{"formula": "an As dangling bond (backed by two Ga and one In) with S in place of the As near the interface of Al2O3 on In0.5Ga0.5As(110)", "case": "0.6 Å into the In0.5Ga0.5As from interface 1, the upper (110) face of In0.5Ga0.5As against Al2O3", "xc": "HSE06 hybrid DFT", "remark": "one site in one model; this method missed its lab check", "isotropic As-75 hyperfine coupling of the atom with the most spin (charge state +1) [MHz]": 31.1}
{"formula": "an As dangling bond (backed by two Ga) with O in place of the As near the interface of Al2O3 on As-terminated GaAs(001)", "case": "0.7 Å into the GaAs from interface 1, the upper As-terminated (001) face of GaAs against Al2O3", "xc": "HSE06 hybrid DFT", "remark": "one site in one model; this method missed its lab check", "isotropic As-75 hyperfine coupling of the atom with the most spin (charge state +1) [MHz]": 88.2}
{"formula": "interstitial H near the pseudomorphic In0.5Ga0.5P/GaAs(001) interface", "case": "7.1 Å into the GaAs from interface 1, bonded to 1 As + 1 Ga at charge +1, bonded to 1 Ga at charge -1", "xc": "HSE06 hybrid DFT", "remark": "one site in one model; this method missed its lab check", "isotropic As-75 hyperfine coupling of the atom with the most spin (charge state 0) [MHz]": 306.8}